Calculated properties

Mg4Au2Zn [R-3m] / r2SCAN / optical reflectivity R at 450 nm: 81 % / optical reflectivity R at 550 nm: 78 % / optical reflectivity R at 633 nm: 70 % / optical reflectivity R at 650 nm: 70 %